Simulation summary

r2SCAN predicts that Sr2Pt2Al3 (C2/m) has a bulk modulus B of 75 GPa.
PBEsol gives Al6AsN5 (P31m) a bulk modulus B of 167 GPa.
rVV10 gives NbPtS2Se2 (Pm) a bulk modulus B of 43 GPa.
PBEsol predicts that Cd2Sc3Ag (P4/mmm) has a bulk modulus B of 81 GPa.
MACE-MPA-0 (machine-learned potential) gives Ru3Co3Rh2 (Pmm2) a bulk modulus B of 251 GPa.
rigid-ion Morse (force field) gives BaO3Si (R-3m, no. 166) a bulk modulus B of 140 GPa.
SevenNet-l3i5 (machine-learned potential) gives AgAu3Ta6 (Amm2, no. 38) a bulk modulus B of 174 GPa.
PBEsol gives Cd2HgS3 (Cmc21, no. 36) a bulk modulus B of 61 GPa.
PET-OMat-S (machine-learned potential) gives GeRu4Si (Pmn21, no. 31) a bulk modulus B of 243 GPa.
PBEsol gives C7Ta6W (C2/m, no. 12) a bulk modulus B of 351 GPa.
PBEsol gives C4HfMoZr2 (R3m, no. 160) a bulk modulus B of 269 GPa.
MACE-MPA-0 (machine-learned potential) gives CaGeSr (P4/nmm, no. 129) a bulk modulus B of 38 GPa.